Q: What does r²SCAN give for the (102) surface of chalcopyrite AgGaS2 (space group I-42d) (ending in S over Ag2Ga2S2)?
A: The outward displacement of the outermost S atoms relative to the slab centre is 0.34 Å.